First-principles data

## Au1 Nb1 Sn2 in #147
DFT (r2SCAN) results
theoretical E_gap: 0.00 eV

## Cu4Si3 in P-3m1
DFT (r2SCAN) results
theoretical E_gap: 0.00 eV

## Nb3 Ni1 Si2 in #25
DFT (r2SCAN) results
theoretical E_gap: 0.00 eV

## Na5Cd4ReO10 in C2/m, start: HSE06
GW (G0W0@HSE06) results
theoretical E_gap: 3.00 eV